First-principles data

PBEsol+SOC predicts that Ir6CoFe2 [P-31m] ((0001) biaxial strain, ε = +3%) has a magnetic moment of 0.76 μB per atom. LDA (VWN) gives Au8FeMnSc2 [I4/mmm] a magnetic moment of 0.58 μB per atom. DFT-PBEsol predicts that AuNi5 [P4/mmm] has a magnetic moment of 0.47 μB per atom. DFT-HSE06 gives Au5Mn [P-62m] ([0001]–[1-100] shear strain: +2.25%) a magnetic moment of 0.78 μB per atom. TM predicts that Cu2NiFe [P4mm] has a magnetic moment of 0.81 μB per atom. r2SCAN+D3(BJ) gives W3VSe7Te [P3m1] a magnetic moment of 0.08 μB per atom. DFT-HSE06 gives MnZr3O [Pm-3m] (uniaxial strain ∥ [110]: -3%, transverse dimensions constant) a magnetic moment of 0.63 μB per atom. DFT (LDA) predicts that AlFe2 [I4/mcm] has a magnetic moment of 1.36 μB per atom. rVV10+SOC gives CrCo2Te4 [P-42m] (remark: not the ground state) a magnetic moment of 0.28 μB per atom. r2SCAN+SOC gives Fe2WZr [P4/mmm] a magnetic moment of 0.58 μB per atom. optB88-vdW gives TiCo4Ge3 [I4/mmm] a magnetic moment of 0.32 μB per atom. LDA+U gives CoBaSiO6 [P312] (remark: not the ground state) a magnetic moment of 0.33 μB per atom.